DFT results

[TASK] regular Ge-Ge bond with added NH near the interface of nitrided GeO2 on Ge(001), 1.1 Å on the germanium side of interface no. 2 (remark: one site in one model; shallow levels aren't counted; a lower structure may be missing; the defect moves or rebonds away from this site): stable charge across the gap of Ge = 0.00 e